Relaxed structures from a DFT study of a Si vacancy near the interface of Si3N4 on Si(001)

They can include metastable forms and reference structures, such as a clean host or a free molecule. Learned potentials proposed many of the starting structures, and made any amorphous part.

A periodic cell (H36N144Si325, charge -2), relaxed in HSE06:
505
Lattice="11.5491 11.5491 0 -11.5491 11.5491 0 0.5542 0.4135 28.1478" pbc="T T T"
Si -4.985 8.943 0.038
Si 6.556 8.942 0.025
N -4.678 15.083 0.036
N 6.873 15.08 0.04
N -0.133 5.011 0.113
N -4.992 10.629 0.132
N 6.546 10.628 0.118
N -0.134 16.557 0.111
H 0.098 5.984 0.266
H 0.091 17.533 0.257
N -7.503 15.495 0.465
N 4.047 15.492 0.467
N -7.393 11.769 0.583
N 4.155 11.766 0.572
Si -1.837 12.003 0.801
Si 9.707 11.998 0.804
Si -1.62 4.553 0.985
Si -1.823 8.471 0.961
Si -1.62 16.099 0.988
Si -1.835 20.018 0.963
Si 2.493 3.465 1.145
Si 2.493 15.013 1.145
Si -9.001 11.519 1.244
Si 2.548 11.519 1.237
Si -5.904 15.351 1.212
Si 5.647 15.35 1.216
Si 2.824 7.723 1.351
Si -5.904 11.408 1.417
Si 5.642 11.406 1.409
Si 2.825 19.273 1.351
Si -6.331 7.833 1.56
Si 5.218 7.833 1.556
Si -1.582 2.365 2.218
Si -1.582 13.913 2.221
Si 2.134 5.658 2.349
Si 2.132 17.208 2.348
Si -1.768 6.391 2.374
Si -1.774 17.938 2.375
Si -5.657 5.806 2.513
Si -1.909 10.202 2.483
Si 9.632 10.2 2.486
Si -5.659 17.354 2.511
Si -9.381 9.638 2.59
Si 2.17 9.64 2.587
Si -5.557 13.465 2.575
Si 5.992 13.462 2.574
Si -9.274 13.358 2.706
Si 2.273 13.355 2.704
Si -5.827 9.675 2.94
Si 5.719 9.678 2.935
Si 0.193 6.053 3.701
Si -3.515 13.71 3.723
Si 8.035 13.708 3.722
Si 0.189 17.604 3.7
Si 0.207 2.151 3.784
Si -3.667 6.05 3.769
Si 0.105 9.882 3.773
Si 0.206 13.699 3.786
Si -3.672 17.597 3.77
Si 0.099 21.427 3.773
Si 3.973 5.771 3.89
Si 3.972 17.317 3.888
Si -3.715 9.844 3.957
Si 7.826 9.847 3.958
Si -7.399 13.479 4.06
Si 4.149 13.477 4.057
Si -7.703 9.734 4.23
Si 3.845 9.734 4.23
Si -3.618 4.079 5.113
Si 0.187 4.108 5.111
Si 0.179 7.92 5.143
Si -3.62 15.627 5.117
Si 0.184 15.659 5.108
Si 0.164 19.467 5.146
Si 0.168 0.227 5.189
Si -3.685 7.879 5.245
Si 7.848 7.88 5.241
Si -3.654 11.82 5.222
Si 0.168 11.777 5.194
Si 7.895 11.822 5.226
Si 3.954 7.697 5.325
Si -7.499 15.476 5.305
Si 4.049 15.474 5.303
Si 3.953 19.243 5.318
Si -7.541 11.671 5.499
Si 4.008 11.673 5.499
Si -1.72 4.06 6.511
Si -1.719 15.609 6.512
Si 2.066 4.034 6.566
Si -5.613 7.831 6.595
Si -1.723 7.844 6.553
Si 2.027 7.843 6.623
Si 5.932 7.834 6.609
Si -1.74 11.735 6.594
Si 9.814 11.735 6.593
Si -5.527 15.581 6.563
Si 2.063 15.579 6.562
Si 6.024 15.578 6.559
Si -1.75 19.393 6.553
Si 2.022 19.389 6.611
Si -5.531 11.734 6.684
Si 6.016 11.737 6.687
Si -9.537 11.753 6.686
Si 2.014 11.755 6.689
Si -1.74 2.159 7.912
Si -1.717 5.935 7.948
Si -1.732 9.766 7.925
Si 9.8 9.767 7.924
Si -1.734 13.708 7.912
Si -1.754 17.485 7.949
Si 2.038 2.154 7.985
Si -5.574 5.926 7.959
Si 2.059 5.928 7.974
Si 5.966 5.925 7.972
Si -5.57 9.749 7.965
Si -9.485 9.763 7.965
Si 2.07 9.772 7.974
Si 5.974 9.76 7.975
Si -5.569 13.695 7.979
Si 2.039 13.705 7.99
Si 5.979 13.698 7.984
Si 2.05 17.476 7.961
Si 0.131 2.165 9.342
Si -3.65 5.941 9.31
Si 4.012 5.95 9.305
Si -3.644 9.722 9.311
Si 7.896 9.75 9.326
Si -7.529 9.768 9.286
Si 0.161 9.754 9.338
Si 4.021 9.778 9.303
Si -7.54 13.702 9.289
Si -3.634 13.712 9.31
Si 4.009 13.705 9.299
Si 7.911 13.706 9.319
Si -3.676 17.478 9.341
Si 0.153 17.476 9.338
Si 4.01 17.497 9.278
Si 0.15 21.28 9.323
Si 0.177 5.915 9.367
Si 0.135 13.705 9.35
Si -3.618 11.721 10.546
Si -7.532 11.724 10.571
Si 0.168 11.73 10.624
Si 4.018 11.737 10.599
Si 7.89 11.739 10.602
Si 11.675 11.716 10.568
Si -3.658 4.068 10.726
Si 3.999 4.053 10.696
Si -3.658 7.815 10.728
Si 0.172 7.836 10.732
Si 7.879 7.837 10.72
Si 4.018 7.857 10.698
Si 4 15.62 10.687
Si 0.163 19.367 10.738
Si 4.015 19.388 10.679
Si 0.204 4.038 10.791
Si -3.708 15.591 10.764
Si 0.153 15.611 10.752
Si -5.549 11.745 11.837
Si -9.497 11.734 11.87
Si 5.952 11.778 11.924
Si -1.749 11.672 11.963
Si 9.797 11.677 11.964
Si 2.101 11.76 11.957
Si -1.74 4.067 12.106
Si -5.622 7.818 12.064
Si -1.745 7.781 12.114
Si 2.103 7.833 12.095
Si 5.941 7.836 12.074
Si -5.683 15.601 12.118
Si -1.768 15.614 12.107
Si 2.106 15.638 12.099
Si 5.919 15.64 12.051
Si -1.762 19.329 12.109
Si 2.114 19.378 12.093
Si 2.16 4.049 12.167
Si -5.565 9.861 13.205
Si 9.796 9.762 13.349
Si 2.079 9.859 13.321
Si 5.976 9.877 13.275
Si -5.697 13.551 13.321
Si -1.764 13.598 13.283
Si 9.827 13.604 13.285
Si 5.893 13.682 13.322
Si 2.072 21.413 13.265
Si -1.758 9.762 13.356
Si -9.374 13.534 13.358
Si 2.138 13.663 13.355
Si 5.819 5.964 13.546
Si -1.717 5.913 13.61
Si 2.211 5.978 13.59
Si -1.777 17.463 13.607
Si 2.128 17.504 13.589
Si 5.893 17.486 13.552
Si -7.497 10.344 14.418
Si -3.724 13.548 14.544
Si 7.868 13.565 14.541
Si 0.207 2.013 14.609
Si 4.045 10.081 14.571
Si 0.167 13.569 14.597
Si 7.866 9.749 14.681
Si -3.71 9.752 14.659
Si 0.161 9.775 14.708
Si -7.522 12.83 14.701
Si 0.174 21.336 14.684
Si 4.024 13.804 14.787
Si -3.726 5.854 14.919
Si -3.791 17.38 14.91
Si 0.271 5.901 14.977
Si 0.201 17.478 14.982
Si 4.035 5.914 15.127
Si 4.024 17.636 15.076
Si 4.107 8.227 15.883
Si -7.443 8.508 15.915
Si -3.805 11.708 15.944
Si 0.065 11.719 16.019
Si 7.88 11.723 15.952
Si 11.705 11.71 16.02
Si 0.277 3.772 16.13
Si -3.786 7.886 16.135
Si 7.758 7.862 16.133
Si 4.008 11.885 16.115
Si -3.757 15.271 16.096
Si 0.15 15.34 16.099
Si 7.894 15.293 16.082
Si 0.297 7.964 16.233
Si 0.291 19.546 16.227
Si 3.999 15.429 16.561
Si -7.559 13.259 17.036
H -1.924 9.807 17.117
H 9.611 9.81 17.133
Si -1.699 3.165 17.271
Si -1.805 8.316 17.292
Si -1.92 12.216 17.262
Si 9.748 12.237 17.292
Si -1.792 14.7 17.269
Si -1.812 19.865 17.284
Si 5.866 8.529 17.419
Si -5.662 8.572 17.438
Si 2.377 8.671 17.363
Si 6.025 11.707 17.38
Si 1.98 11.787 17.385
Si 2.351 20.282 17.391
Si -5.596 11.76 17.523
Si -9.546 11.858 17.502
Si 6.181 14.775 17.637
Si -5.362 14.533 17.733
Si 1.806 14.863 17.718
Si 1.843 3.1 17.847
N -5.519 10.131 18.205
N 6.051 10.13 18.152
N 2.115 10.244 18.238
N -9.429 10.262 18.28
N 2.78 7.423 18.524
N 6.279 13.109 18.456
N 1.625 13.194 18.468
N 2.768 18.994 18.508
N 1.283 1.521 18.585
N -4.9 12.955 18.62
H -5.227 6.621 18.657
H 6.364 6.646 18.716
N -5.927 7.357 18.658
N 5.645 7.362 18.697
N -1.738 3.987 18.877
H 0.046 7.184 18.869
H -4.809 10.1 18.941
H 6.795 10.077 18.855
N -1.753 15.513 18.884
N 6.66 15.885 18.945
N 1.332 16.066 18.937
H 0.04 18.745 18.869
N 1.339 4.433 18.984
N -4.884 15.8 18.956
N 4.027 5.059 19.425
Si 4.184 6.791 19.369
N -0.411 9.888 19.431
Si -1.619 11.154 19.376
Si 9.901 11.151 19.437
N 4.018 16.648 19.425
Si 4.166 18.385 19.373
N -0.425 21.447 19.448
Si 1.37 7.325 19.51
Si 1.362 18.888 19.51
Si -1.719 8.715 19.608
Si -1.722 20.255 19.596
Si -3.309 4.064 19.673
Si -3.324 15.588 19.705
Si -0.217 4.204 19.781
Si 1.255 10.14 19.767
Si -0.223 15.78 19.751
Si 1.241 21.704 19.797
Si 0.786 12.913 20.032
N 8.72 10.035 20.083
N -2.784 10.074 20.125
Si 0.617 1.296 20.167
Si 2.481 4.871 20.241
N -0.874 12.418 20.205
Si 6.417 13.252 20.211
Si -6.177 15.785 20.161
Si 5.375 15.855 20.178
Si 2.471 16.443 20.25
Si -5.023 13.194 20.314
H -1.492 13.205 20.366
N 1.646 8.723 20.529
N 10.537 12.313 20.466
N 1.632 20.275 20.536
N 7.817 14.185 20.634
N 0.418 2.876 20.714
H 9.92 13.079 20.717
N -6.414 14.181 20.69
N -3.688 14.189 20.724
N 5.105 14.262 20.703
N 0.512 14.467 20.66
N 1.757 6.32 20.789
N 1.601 11.531 20.789
N 1.753 17.886 20.792
H -7.535 10.239 20.905
H 4.002 10.221 20.883
N -10.003 11.505 20.876
N -2.236 7.767 20.992
N -2.228 19.314 20.989
N -3.154 5.059 21.087
H -5.417 8.644 21.088
H 6.132 8.664 21.052
N -3.146 16.618 21.102
N 4.168 7.141 21.161
N 4.159 18.727 21.16
N -0.596 5.068 21.285
N -0.585 16.613 21.261
Si 2.593 7.701 21.501
N 5.999 12.122 21.504
Si 2.579 19.274 21.513
H -5.027 5.798 21.579
Si -3.182 9.22 21.596
Si 8.357 9.209 21.583
N -5.51 12.095 21.59
N -5.77 16.592 21.648
H -5.021 17.267 21.573
Si -1.944 6.155 21.684
N 6.631 9.226 21.738
N 5.785 16.659 21.653
Si -1.935 17.707 21.683
N 3.087 4.353 21.803
N -4.909 9.217 21.757
N 3.093 15.933 21.805
N -7.548 10.404 21.911
N 4 10.405 21.886
Si -0.281 15.044 22.046
Si -3.223 15.182 22.044
Si 8.283 15.162 22.008
Si -0.321 3.508 22.081
Si 4.294 5.67 22.182
Si -8.901 11.466 22.247
Si 2.658 11.479 22.209
Si -6.659 13.321 22.167
Si 4.892 13.346 22.153
Si 4.287 17.259 22.192
Si -5.833 10.561 22.33
Si 5.712 10.581 22.284
N -1.79 2.805 22.415
H 0.052 8.71 22.437
N -8.375 13.113 22.381
N 3.178 13.128 22.357
N -1.74 14.367 22.43
H 0.057 20.281 22.449
Si 2.5 3.098 22.833
H -0.528 11.585 22.81
H 11.019 11.582 22.813
Si 2.516 14.661 22.827
N -0.235 7.955 23.045
N -0.23 19.516 23.046
N 2.418 8.073 23.091
N 2.421 19.63 23.107
N 0.816 3.053 23.238
N 8.977 9.549 23.219
N -2.566 9.55 23.231
N 0.838 14.6 23.221
N -2.268 6.427 23.42
N -2.25 17.976 23.424
N -3.541 15.369 23.75
N 7.972 15.374 23.726
Si -1.724 8.091 23.82
N -9.446 10.84 23.829
N 2.097 10.845 23.787
N -0.654 11.542 23.819
N 10.894 11.535 23.823
N -6.108 13.571 23.832
N 5.444 13.576 23.817
Si -1.723 19.644 23.816
N 4.233 5.93 23.898
Si 1.118 7.424 23.92
N -3.315 12.502 23.888
N 8.224 12.5 23.875
Si -2.429 13.972 23.932
Si 9.088 13.981 23.926
N 4.23 17.496 23.906
Si 1.115 18.979 23.928
N -5.479 10.806 24.038
N 6.06 10.821 23.999
N 1.374 5.786 24.104
N 1.375 17.339 24.098
H 4.432 7.927 24.233
Si -2.313 11.085 24.188
Si 9.233 11.085 24.177
Si 2.669 9.253 24.284
H 4.432 19.473 24.262
Si 2.669 20.798 24.315
N 3.083 3.516 24.376
Si 6.588 12.425 24.445
N 3.096 15.075 24.369
Si -3.157 5.34 24.484
H 0.617 5.274 24.544
Si -4.956 12.424 24.455
H 0.617 16.824 24.533
Si -3.135 16.888 24.496
Si 2.844 5.192 24.738
N -7.25 8.825 24.709
N 4.299 8.829 24.68
Si 2.842 16.748 24.741
Si 0.81 11.547 24.765
Si 0.449 14.298 24.841
Si 0.801 23.091 24.781
Si 0.433 2.746 24.854
N -4.505 6.306 24.902
N -4.498 17.84 24.901
Si 5.499 5.631 25.01
Si 5.496 17.192 25.016
N -1.277 2.527 25.086
N -1.254 14.065 25.099
Si -7.084 14.333 25.072
Si 4.474 14.34 25.067
N 1.409 8.445 25.303
Si -5.989 9.762 25.312
Si 5.558 9.769 25.278
N 1.405 19.983 25.321
N 1.289 1.486 25.549
N -1.444 8.404 25.547
N 1.308 13.038 25.532
N -1.448 19.956 25.544
N -6.316 15.684 25.79
N 5.239 15.69 25.788
N 0.398 4.086 25.918
N -2.736 10.833 25.865
N 8.805 10.834 25.853
N 0.415 15.638 25.906
N -2.429 4.906 26.019
N -2.406 16.456 26.03
N 0.354 10.721 26.139
Si 0.121 9.046 26.242
N -4.972 12.548 26.202
N 6.577 12.55 26.19
N 0.343 22.264 26.153
Si -1.243 3.738 26.26
N -4.563 8.835 26.299
N 6.983 8.834 26.283
Si 8.821 9.223 26.348
N -7.622 13.269 26.323
N 3.935 13.276 26.316
Si -1.222 15.284 26.265
Si 0.113 20.59 26.253
Si 6.768 7.068 26.447
Si -2.722 9.222 26.356
N 2.819 5.33 26.485
Si -4.781 7.07 26.456
N 4.755 10.571 26.52
N 2.823 16.882 26.486
N 5.192 6.513 26.559
N -6.792 10.565 26.551
N 5.192 18.065 26.569
Si -9.238 13.262 26.948
Si 2.318 13.264 26.94
H -7.521 10.036 27.007
H 4.029 10.034 26.973
Si -3.547 11.931 27.041
Si 8 11.929 27.032
Si -6.508 12.174 27.011
Si 5.042 12.172 27.001
Si 4.444 5.058 27.065
Si 4.447 16.606 27.069
Si 1.427 4.569 27.165
Si 1.432 16.119 27.164
H -1.313 3.255 27.641
Si -2.962 5.089 27.688
N -3.767 6.582 27.709
H -1.274 14.809 27.65
Si -2.959 16.639 27.69
N -3.767 18.132 27.703
Si 0.45 11.078 27.817
Si 0.447 22.621 27.828
N 2.072 3.18 27.945
N -2.517 12.872 27.911
N 9.029 12.862 27.91
N 2.076 14.729 27.94
N 0.055 9.256 28.012
N -9.515 11.883 28.007
N 2.037 11.886 27.997
N 0.05 20.797 28.023
H -3.169 7.315 28.078
H 2.999 8.322 28.069
N -2.702 8.992 28.064
N 8.84 8.996 28.057
H -3.784 14.53 28.129
H 7.766 14.527 28.132
H -3.17 18.866 28.071
H 2.998 19.872 28.07
